First-principles data

Calculations on La3Ni7Si4 [C2/m] with r2SCAN yield an interband ε_2 at 3 eV of 11 and an interband ε_2 at 5 eV of 7.8.